formula & space group & functional & remark & energy of mixing from Mg3ZnS4 and Cd3ZnS4 in the P-43m structure [meV/atom] \\
\hline
Mg2CdZnS4 & P-42m & PBE0-1/3 & doubtful: it includes the strain energy of another functional's geometry & -0.008 \\